DFT results

r2SCAN run on ThCr2Si2-type BaZn2P2, at T = 300 K finished: median free path (heat carriers) = 14 nm, median speed (heat carriers) = 2.1 km/s, median lifetime (heat carriers) = 7.3 ps
r2SCAN run on RhAsO4 (space group I41md) (remark: may be too low, without LO-TO splitting) finished: highest phonon frequency = 852 cm-1
r2SCAN run on HfMoP (space group P-62m) finished: highest phonon frequency = 451 cm-1, mean phonon frequency = 226 cm-1, Debye temperature of the mean phonon frequency = 434 K, widest phonon gap = 25 cm-1, zero point energy = 42.1 meV/atom, isochoric specific heat at 298 K = 0.219 J/(g K)
r2SCAN run on Cu3Ag (space group Pmma) finished: superconducting temperature at other mu star (0.10) = 0.00 K, superconducting temperature at other mu star (0.16) = 0.00 K
r2SCAN+rVV10 run on Ge2S3 (space group Pnma), at T = 300 K finished: lattice thermal conductivity = 3.3 W/(m K), isotopically pure lattice thermal conductivity = 3.4 W/(m K), lattice thermal conductivity in 100 nm grains = 2.6 W/(m K), lattice thermal diffusivity = 1.8 mm²/s, isochoric heat capacity = 1.82 MJ/(m³ K), heat capacity weighted anharmonic linewidth percent of frequency = 2.6
HSE06 run on CsDyS2 (space group P63/mmc), p-type carriers finished: Seebeck coefficient at 300 K (doping 1e+18 per cm³) = 622 μV/K, Seebeck coefficient at 300 K (doping 1e+19 per cm³) = 423 μV/K, Seebeck coefficient at 300 K (doping 1e+20 per cm³) = 227 μV/K, Seebeck coefficient at 300 K (doping 1e+21 per cm³) = 65 μV/K
r2SCAN run on V5Ge3B (space group P63/mcm) finished: net magnetic moment = 0.00 μB/atom
r2SCAN run on A15 trimolybdenum silicide (space group Pm-3n), at T = 300 K (remark: metallic, and in good metals electrons carry most of the heat; the lattice part leaves out scattering by electrons, so may be too high) finished: electronic thermal conductivity by Wiedemann Franz at 300 K = 56 W/(m K), lattice thermal conductivity = 39 W/(m K), isotopically pure lattice thermal conductivity = 52 W/(m K), lattice thermal conductivity in 100 nm grains = 20 W/(m K), lattice thermal diffusivity = 15 mm²/s, isochoric heat capacity = 2.55 MJ/(m³ K), heat capacity weighted anharmonic linewidth percent of frequency = 0.29; vs measured: thermal conductivity = 39.7 W/(m K) (293 K, 8.6% bound Si)
r2SCAN run on AgSeF5 (space group Cc) (remark: without LO-TO splitting) finished: highest zone-center phonon frequency = 684 cm-1
r2SCAN+rVV10 run on La4N2Se3 (space group C2/c) finished: nearest neighbours (La–N) = 2.35 Å, nearest neighbours (La–Se) = 3.06 Å
r2SCAN run on Sr2SmCu2NbO8 (space group I4/mcm) (remark: has imaginary modes; without LO-TO splitting) finished: highest zone-center phonon frequency = 855 cm-1
r2SCAN run on KSbClF3 (space group Pbca) finished: mean on site force constant (K) = 35 N/m, mean on site force constant (Sb) = 317 N/m, mean on site force constant (Cl) = 35 N/m, mean on site force constant (F) = 119 N/m